Computed values

IrRhSi2Zn4 (P-6m2), (11-20) surface plane, 4.0 Å film by DFT-LDA -> electronic density of states near the Fermi level (within about 0.2 eV) 0.590 states/eV per atom
MoTi4 (P2_1/m), (0 1 0) surface plane, 4.4 Å film by BEEF-vdW -> electron work function 3.95 eV